DFT results

Formula; Symmetry; Theory; Result
CsCl-type InRh; #221; PBEsol; "D(E) averaged from about 0.2 eV below to about 0.2 eV above EF 0.611 states/eV per atom; average electron speed at the Fermi level 3.790 10⁵ m/s"
V4ZnAlC2; P-6m2; r2SCAN+D3(BJ); D(E) averaged from about 0.2 eV below to about 0.2 eV above EF 0.598 states/eV per atom